{"compound": "Y11Mg9Cu4", "space_group": "Cmmm", "method": "DFT (r2SCAN)", "remark": "the magnetic order is undecided", "net magnetic moment [μB/atom]": 0.0}
{"compound": "CdAsP", "space_group": "C2", "method": "r2SCAN+rVV10", "net magnetic moment [μB/atom]": 0.0}
{"compound": "InLa₃Te₂", "space_group": "Immm", "method": "r2SCAN+rVV10", "net magnetic moment [μB/atom]": 0.0}
{"compound": "BeCaN₄Si₂", "space_group": "I4̄", "method": "DFT (r2SCAN)", "net magnetic moment [μB/atom]": 0.0}